compound & symmetry & case & method & remark & E$_{surf}$ [J/m²] \\
\hline
beryllium indium selenide BeIn$_{4}$Se$_{7}$ & #5 & (102) slab & DFT-r2SCAN & - & 0.43 \\
hafnium vanadium oxide HfV$_{4}$O$_{12}$ & #60 & (010) slab & DFT-r2SCAN & perhaps lowered by a distortion & 0.52 \\
neodymium thorium nitride Nd$_{3}$Th$_{4}$N$_{7}$ & #146 & (02$\bar{2}$1) slab & DFT-r2SCAN & - & 1.35 \\
Tl$_{2}$W$_{3}$Te$_{7}$I$_{6}$(10$\bar{1}$2) & #157 & - & r²SCAN+rVV10 & may be polar & 0.12 \\
tantalum tungsten silicide TaWSi$_{4}$ & #123 & (110) slab & DFT-r2SCAN & - & 2.40 \\
magnesium gallium oxide Mg$_{3}$GaO & #221 & (211) slab & DFT-PBEsol & - & 0.94 \\
Nb3W & Pmma & (100) surface & DFT-r2SCAN & - & 2.49 \\
Sr$_{4}$Ag$_{2}$HgCd$_{3}$V$_{6}$O$_{24}$(100) & #15 & - & DFT-r2SCAN & may be polar & 0.80 \\
TiAl3-type TaPt$_{3}$(112) & - & - & DFT-r2SCAN & - & 2.06 \\
calcite-type CrBO$_{3}$(10$\bar{1}$4) & - & - & r²SCAN+U & - & 1.21 \\
NiPtPb$_{2}$ intermetallic & #164 & (20$\bar{2}$1) slab, nonmagnetic calculation & DFT-r2SCAN & - & 0.92 \\
Cs$_{2}$Rb$_{2}$Te$_{3}$S$_{3}$(01$\bar{1}$) & #1 & - & r²SCAN+rVV10 & - & 0.28 \\
HgAsP(01$\bar{1}$5) & #160 & - & r²SCAN+rVV10 & may be polar & 0.52 \\
erbium tungsten boride ErWB$_{4}$ & #55 & (010) slab & DFT-r2SCAN & - & 2.82 \\
TaCu$_{3}$Po$_{4}$(100) & #215 & - & DFT-r2SCAN & may be polar & 0.46 \\
Zr7B2N6 & P-3m1 & (10-14) surface & DFT-r2SCAN & - & 1.88 \\
La3Sc2Ga3O12 & Ia-3d & (110) surface & DFT-r2SCAN & - & 1.52 \\
Zn$_{4}$Be$_{3}$Si$_{3}$O$_{13}$(111) & #218 & - & DFT-r2SCAN & may be polar & 1.31 \\
V3W6Mo2 & C2/m & (100) surface & DFT-r2SCAN & - & 3.34 \\
DyCo2B2 & I4/mmm & (116) surface, no spin & DFT-r2SCAN & - & 2.33 \\
γ-CuI & F-43m & (100) surface & r²SCAN+rVV10 & may be polar & 1.11 \\
mercury zinc beryllium telluride HgZn$_{2}$Be$_{7}$Te$_{10}$ & #5 & (101) slab & r²SCAN+rVV10 & - & 0.48 \\
ordered Ga$_{0.5}$Al$_{0.5}$F$_{2}$(100) & #9 & - & DFT-r2SCAN & - & 0.47 \\
lanthanum oxide LaO$_{2}$ & #139 & (101) slab & DFT-r2SCAN & - & 0.08 \\